PET-OMat-S (machine-learned potential) predicts that CaHf₂Pt₃ (P4/mmm, No. 123) has a Hill shear modulus of 37.03 GPa, a Hill Young's modulus EH of 100.7 GPa, a second-order elastic constant C11 of 156.9 GPa, a second-order elastic constant C12 of 109.0 GPa, a second-order elastic constant C13 of 86.07 GPa and a second-order elastic constant C33 of 195.4 GPa.